[PBE0@PBE] ordered Hf0.5Zr0.5S2, ultrathin sheet: electron affinity = 4.43 eV
[HSE06] boron nitride, ultrathin sheet: electron affinity = 0.95 eV
[GGA-PBE] Ge2 Pt1 S3 Se3, ultrathin sheet, +2% biaxial strain in its plane (remark: doubtful): electron affinity = 5.02 eV
[r²SCAN] CdSnCl4, sheet: electron affinity = 3.67 eV
[HSE06] ordered Mg0.5Cd0.5Cl2, ultrathin sheet, on the lattice of MgZnCl4: electron affinity = 2.79 eV
[HSE06@PBE] ordered W0.5Mo0.5O3, ultrathin sheet, -1.2% uniaxial strain along a shortest lattice vector (remark: doubtful): electron affinity = 6.34 eV
[GGA-PBEsol] hafnium disulfide, ultrathin sheet: electron affinity = 5.15 eV
[GGA-PBEsol] Pt1 S4 Zr1, ultrathin sheet, +2% uniaxial strain in its plane, at right angles to a shortest lattice vector: electron affinity = 5.22 eV
[PBE+D3] Al2 B1 N3, ultrathin sheet, -2% biaxial strain in its plane: electron affinity = 1.42 eV
[r²SCAN] Hf2 S4 Se2 Zr1, ultrathin sheet, +0.8% uniaxial strain along a shortest lattice vector: electron affinity = 5.05 eV
[LDA] Hf1 Pt1 Se3 Te1, ultrathin sheet, +0.8% biaxial strain in its plane (remark: doubtful): electron affinity = 4.70 eV
[r²SCAN] Hf1 S4 Sn1, ultrathin sheet: electron affinity = 6.21 eV
[HSE06] ordered W0.5Mo0.5S2, ultrathin sheet, +1.5% uniaxial strain in its plane, at right angles to a shortest lattice vector, other dimensions held: electron affinity = 4.20 eV
[GGA-PBEsol] Bi1 Sb1 Se3, ultrathin sheet, +2% biaxial strain in its plane: electron affinity = 5.30 eV
[r²SCAN] tungsten diselenide, ultrathin sheet, -0.5% biaxial strain in its plane: electron affinity = 3.60 eV
[revPBE] S1 Se5 Sn3, ultrathin sheet (remark: doubtful): electron affinity = 5.19 eV
[LDA] In1 Sb1 Se2 Te1, ultrathin sheet (remark: doubtful): electron affinity = 4.93 eV
[GGA-PBEsol] ordered W0.5Mo0.5Te2, ultrathin sheet: electron affinity = 3.66 eV
[HSE03] ordered In0.5Ga0.5Se, ultrathin sheet, +3.2% uniaxial strain along a shortest lattice vector, other dimensions held (remark: doubtful): electron affinity = 4.46 eV
[PBEsol0] As6SSe4Te4, sheet (remark: doubtful): electron affinity = 3.96 eV
[r²SCAN] Ge1 In1 Sb1 Te4, ultrathin sheet: electron affinity = 4.85 eV
[GGA-PBE] ordered W0.5Mo0.5SSe, ultrathin sheet, +1.5% biaxial strain in its plane: electron affinity = 4.18 eV
[LDA] Bi1 Sb1 Sn1 Te4, ultrathin sheet, +3% uniaxial strain in its plane, at right angles to a shortest lattice vector, other dimensions held: electron affinity = 4.87 eV
[GGA-PBEsol] Al1 Ga2 In3 Se6, ultrathin sheet, +1.2% biaxial strain in its plane (remark: doubtful): electron affinity = 4.54 eV
[HSE06] BiSbTe3, sheet (remark: doubtful): electron affinity = 4.26 eV
[LDA] molybdenum disulphide, ultrathin sheet, -1% uniaxial strain along a shortest lattice vector: electron affinity = 4.52 eV
[GGA-PBEsol] W2MoS6, sheet, +0.8% uniaxial strain in its plane, at right angles to a shortest lattice vector: electron affinity = 4.00 eV
[PBE0@PBE] Sn2SSe, sheet, on the lattice of Ge2SSe: electron affinity = 2.62 eV
[r²SCAN] BiScSeTe2, sheet, +4.8% uniaxial strain along a shortest lattice vector, other dimensions held: electron affinity = 4.77 eV
[HSE06@PBE] Hf1 S1 Se1, ultrathin sheet: electron affinity = 4.59 eV
[SCAN] S5 Se1 Sn3, ultrathin sheet (remark: doubtful): electron affinity = 5.23 eV
[GGA-PBEsol] ordered Sn0.5Ge0.5SSe, ultrathin sheet: electron affinity = 5.57 eV